DD-PBE0 on HSE06 geometries gives a missing O atom paired with a Sr atom occupying a La lattice site in hexagonal La2O3 (charge 0, spin 1/2, on the O site with 6 La at a mean 2.73 Å, about Cs symmetry, nucleus: La with 6 O at 2.30 to 2.72 Å, with the most spin) (remark: the isotropic part lacks core polarization) an isotropic HFCC for lanthanum-139 of 141 MHz and an anisotropic ¹³⁹La hyperfine coupling constant b (A∥ = a + 2b) of 23.3 MHz.